cubic Ba3 Bi1 O1 (space group Pm-3m, cubic) by Ziman's formula (on r2SCAN's electron-phonon coupling, with PBEsol's spin-orbit correction) → d ln ρ_e-ph/dT at T = 300 K (r2SCAN, SOC-corrected where applicable) 0.346 % per K